amorphous SiO2 with 4.1 OH per nm², etch step (*O)3Si(OH) + HF(g) + HF(g) → (*O)3SiF + HF(g) + H2O(g) (HF replacing OH, with a second HF as the proton's relay), at a site where one Si atom starts bonded to O at 1.60, O at 1.63, O at 1.64, O at 1.64 Å, 1.45 nm² cell by ωB97M-V//r²SCAN+rVV10 (remark: not checked against measurements; one patch of a glass that a learned potential made; one site of one small amorphous model; the surface is metastable, as it has a lower form) -> E_coads of both molecules before reaction (negative if bound) -1.15 eV, net reaction energy including product desorption, relative to the separated reactants -0.27 eV, ΔE_rxn (separated reactants → adsorbed products, before desorption) -1.47 eV, desorption energy of the two gaseous products together 1.20 eV